Task: estimate the MACE-MPA-0 (machine-learned potential) result for BaSnTi2O6 (space group Pmm2) (remark: doubtful: it relaxed to a cell whose proportions differ from the given one's by over 8%; without LO-TO splitting).
Answer: highest Γ-point phonon frequency 809 cm⁻¹

Task: estimate the DFT-PBEsol result for Hg2SeTe (space group R3m) (remark: without LO-TO splitting).
Answer: highest Γ-point phonon frequency 160 cm⁻¹

Q: What does MACE-MPA-0 (machine-learned potential) give for tetragonal Cs2SnCdCl6 (space group P4/mmm) (remark: without LO-TO splitting)?
A: The highest Γ-point phonon frequency is 234 cm⁻¹.

Task: estimate the PBE+D3(BJ) result for hexagonal Al2SeS (space group P-6m2) (-2.25% equibiaxial strain in (0001)) (remark: without LO-TO splitting).
Answer: highest Γ-point phonon frequency 498 cm⁻¹